{"formula": "reaction MoCpCl2* → MoCpCl* + Cl* on Mo(110)", "xc": "optB88-vdW//rev-vdW-DF2", "remark": "this method puts whole depositions too far uphill", "reaction energy (each species adsorbed separately) [eV]": -0.67}
{"formula": "reaction CH3C(O)NCH* + O* → CH3C(O)NC* + OH* on the Rh(111) surface", "xc": "rev-vdW-DF2", "remark": "not checked against measurements", "reaction energy (each species adsorbed separately) [eV]": -0.05}
{"formula": "formation of TiBr3* and CH3C(CH2)CH3* from Ti(CH3C(CH2)CH3)Br3* on the Al-terminated (110) facet of γ-phase TiAl", "xc": "optB88-vdW//rev-vdW-DF2", "remark": "this method puts whole depositions too far uphill", "reaction energy (each species adsorbed separately) [eV]": -0.10}
{"formula": "reaction Ru(acac)* → Ru* + acac* on Ru(0001)", "case": "acac: acetylacetonate", "xc": "rev-vdW-DF2", "remark": "this method puts whole depositions too far uphill", "reaction energy (each species adsorbed separately) [eV]": -0.22}
{"formula": "H-precovered 4H-SiC(0001) surface with bilayer steps, bare only where the reaction needs open sites", "case": "reaction SiHCl(g) → SiHCl* (addition to dangling bonds; the Si atom bridges the two sites) at an atom of a step's edge and the lower terrace's nearest (bare C and bare Si), periodic surface cell, 2.62 nm²", "xc": "rev-vdW-DF2//r²SCAN+rVV10", "remark": "not checked against measurements", "reaction energy (from the separated reactants to the product) [eV]": -4.62}
{"formula": "hydroxylated wurtzite ZnO(0001) surface with a bridging OH density of 5.6 nm⁻²", "case": "reaction O-H* + O-Sn(NMe2)3* → (O)2Sn(NMe2)2* + HNMe2 (later ligand exchange; following O-H* + Sn(NMe2)4 → O-Sn(NMe2)3* + HNMe2; the grafted Sn is bonded to one O and one OH of the surface), periodic surface cell, 1.08 nm²", "xc": "rev-vdW-DF2//r²SCAN+rVV10", "remark": "not checked against measurements; the polar slab has an unscreened field", "reaction energy (to the separated products) [eV]": 0.38, "reaction energy (to the adsorbed products, before desorption) [eV]": -0.40, "desorption energy of the gaseous product [eV]": 0.78}
{"formula": "iodine loss from adsorbed SiHI (SiHI* → SiH* + I*) on the Si/Ti-terminated C54-TiSi2(131) slab with bulk axes a < b < c", "xc": "r²SCAN+rVV10//rev-vdW-DF2", "remark": "not checked against measurements", "reaction energy (each species adsorbed separately) [eV]": -0.42}
{"formula": "elementary step C2* → 2C* on TiN(100) terminated by both N and Ti", "xc": "RPBE//rev-vdW-DF2", "remark": "not checked against measurements", "reaction energy (each species adsorbed separately) [eV]": 1.40}
{"formula": "ligand dissociation Sc(CH3C(O)CHC(CH2)O)* → Sc* + CH3C(O)CHC(CH2)O* on the mixed Al/Sc-terminated (111) face of Al3Sc", "xc": "optB88-vdW//rev-vdW-DF2", "remark": "this method puts whole depositions too far uphill", "reaction energy (each species adsorbed separately) [eV]": 1.28}
{"formula": "the reaction Ir(acac)(CO)2* → Ir(CH3C(O)CC(CH3)O)(CO)2* + H* on Ir(111) precovered with 5.6 CO per nm²", "case": "1.61 nm² cell, acac: acetylacetonate", "xc": "rev-vdW-DF2", "remark": "this method puts whole depositions too far uphill", "reaction energy (each species adsorbed separately) [eV]": -0.37}
{"formula": "Si(100)-(2×1):H with one H per dimer atom", "case": "reaction HfI4 → HfI3* + I* (opening one of the surface's Si-Si bonds), simulation cell cross-section 1.18 nm²", "xc": "HSE06-D3(BJ)//r²SCAN+rVV10", "remark": "not checked against measurements", "reaction energy (from the separated reactants to the adsorbed products) [eV]": 1.13}
{"formula": "α-cristobalite SiO2(101) terminated by 4.9 non-geminal single silanol groups per nm²", "case": "reaction O-SiH(NMe2)2* + OH → O-Si(NMe2)2(OH)* + H (ligand's substitution by a radical; following O-H* + SiH(NMe2)3 → O-SiH(NMe2)2* + HNMe2; the grafted Si is bonded to one O of the surface), periodic surface cell, 1.63 nm²", "xc": "RPBE//r²SCAN+rVV10", "remark": "not checked against measurements", "reaction energy (from the separated reactants to the separated products) [eV]": -1.26, "reaction energy (from the separated reactants to the separated products, at the best site found) [eV]": -1.58, "reaction energy (from the separated reactants to the adsorbed products, before desorption) [eV]": -1.21, "desorption energy of the gaseous product [eV]": -0.05}
{"formula": "amorphous TiO2 with 4.1 OH/nm²", "case": "reaction [C5H7O2]* + HfCl4 → Cl* + [C5H7O2]HfCl3* at a full inhibitor layer of acetylacetone (enol) (bound by Hacac + OH* → C5H7O2* + H2O; 2.0 per nm²), simulation cell cross-section 1.46 nm²", "xc": "optB88-vdW//r²SCAN+rVV10", "remark": "not checked against measurements; one patch of a glass that a learned potential made", "reaction energy (from the separated reactants to the adsorbed products) [eV]": -1.08}
{"formula": "amorphous Al2O3 with 7.2 OH/nm²", "case": "reaction Mo(CO)6 → Mo(CO)5* + CO at a full inhibitor layer of methanethiol (bound by MeSH + OH* → CH3S* + H2O; 4.5 per nm²), less one molecule per cell,, simulation cell cross-section 1.11 nm²", "xc": "optB88-vdW//r²SCAN+rVV10", "remark": "not checked against measurements; one patch of a glass that a learned potential made; the slab has a lower form", "reaction energy (from the separated reactants to the separated products) [eV]": 0.62}
{"formula": "the reaction MoF6* + SiI3* → MoF5* + SiFI3* on Si-terminated Mo3Si(110)", "xc": "r²SCAN+rVV10//rev-vdW-DF2", "remark": "this method puts whole depositions too far uphill", "reaction energy (each species adsorbed separately) [eV]": -1.13}
{"formula": "a-Si3N4 (NH2 areal density = 4.3 nm⁻², NH areal density = 4.3 nm⁻²)", "case": "etch step (*N)2(*NH)SiF + H2O(g) → (*N)(*NH)SiF(OH) + *NH (H2O breaking the Si-N back bond (to *N)), cleavage of the 1.82 Å bond of the Si initially coordinated by F at 1.61 Å and N at 1.70, 1.78 and 1.82 Å, cell area 1.16 nm²", "xc": "r²SCAN+rVV10", "remark": "not checked against measurements; its edge-sharing tetrahedra may be unusually reactive; one patch of a glass that a learned potential made; one site of one small amorphous model; the surface is metastable, as it has a lower form", "reaction energy (from the separated reactants to the product) [eV]": -2.04}
{"formula": "bare Co(0001) surface", "case": "reaction Ru(EtCp)2 → C14H17Ru* + H* (by C-H scission; Ru(EtCp)2 = bis(ethylcyclopentadienyl)ruthenium) at a full inhibitor layer of aniline (bound by aniline → C6H6N* + ½ H2; 2.0 per nm²), less one molecule per cell,, simulation cell cross-section 1.47 nm²", "xc": "r²SCAN+rVV10", "remark": "not checked against measurements", "reaction energy (from the separated reactants to the adsorbed products) [eV]": -1.60}
{"formula": "reaction Zr(CH3NCH2)(N(CH3)2)2(Cp)* → Zr(N(CH3)2)2(Cp)* + CH3NCH2* on Si-terminated ZrSi2(021) (axes c < a < b)", "xc": "r²SCAN+rVV10//rev-vdW-DF2", "remark": "this method puts whole depositions too far uphill", "reaction energy (each species adsorbed separately) [eV]": -0.60}
{"formula": "reaction Ni(Me-amd)* + H* → Ni* + HMe-amd* on Al/Ni-terminated NiAl(110)", "case": "HMe-amd: N,N'-dimethylacetamidine, Me-amd: N,N'-dimethylacetamidinate", "xc": "optB88-vdW//rev-vdW-DF2", "remark": "this method puts whole depositions too far uphill", "reaction energy (each species adsorbed separately) [eV]": 0.60}
{"formula": "Br atom transfer from adsorbed SiBr3CH3 to the Si-terminated (112) surface of tetragonal MoSi2, leaving SiBr2CH3*", "xc": "RPBE//rev-vdW-DF2", "remark": "not checked against measurements", "reaction energy (each species adsorbed separately) [eV]": -1.30}
{"formula": "reaction Al(CH3)2* + CuI* → Al(CH3)2I* + Cu* on Cu(111)", "xc": "r²SCAN+rVV10//rev-vdW-DF2", "remark": "this method puts whole depositions too far uphill", "reaction energy (each species adsorbed separately) [eV]": -0.03}
{"formula": "the reaction SiH2F* → SiHF* + H* on Si-terminated tetragonal WSi2(112)", "xc": "rev-vdW-DF2", "remark": "not checked against measurements; the surface itself rearranges", "reaction energy (each species adsorbed separately) [eV]": -0.39}
{"formula": "Nb(110) with 4.9 Cl/nm² on the terrace", "case": "etch step *NbCl4 + *Cl → NbCl5(g) (the Nb is an adatom, and takes Cl from the terrace), 1.23 nm^2 surface supercell", "xc": "rev-vdW-DF2//r²SCAN+rVV10", "remark": "not checked against measurements; its electronic state is in doubt", "reaction energy (to the adsorbed product in its lowest form found) [eV]": 0.55, "desorption energy of the gaseous product (from its lowest adsorbed form found) [eV]": 5.15}
{"formula": "COOH(ads) → CO(ads) + OH(ads) on TaSi2(10-12) with Si termination", "xc": "optB88-vdW//rev-vdW-DF2", "remark": "not checked against measurements", "reaction energy (each species adsorbed separately) [eV]": -0.95}
{"formula": "decomposition of Si2H6* into 2 SiH3* over the Ru/Si-terminated (110) surface of RuSi in the CsCl structure", "xc": "rev-vdW-DF2", "remark": "not checked against measurements; an adsorbate has partly split", "reaction energy (each species adsorbed separately) [eV]": 0.05}
{"formula": "the reaction BC* → B* + C* on Si-terminated PtSi(011) (axes b < a < c)", "xc": "optB88-vdW//rev-vdW-DF2", "remark": "not checked against measurements; the surface itself rearranges", "reaction energy (each species adsorbed separately) [eV]": 1.55}
{"formula": "the reaction Nb(CO)3* → Nb(CO)2* + CO* on Si-terminated NbSi2(10-12)", "xc": "RPBE//rev-vdW-DF2", "remark": "this method puts whole depositions too far uphill", "reaction energy (each species adsorbed separately) [eV]": -0.01}
{"formula": "decomposition of surface-bound N2O to surface-bound NO and nitrogen adatom on Ni(111)", "xc": "RPBE//rev-vdW-DF2", "remark": "not checked against measurements", "reaction energy (each species adsorbed separately) [eV]": -1.65}
{"formula": "reaction CHC* → CH* + C* on N-terminated ε-TaN(10-11)", "xc": "optB88-vdW//rev-vdW-DF2", "remark": "not checked against measurements", "reaction energy (each species adsorbed separately) [eV]": 0.01}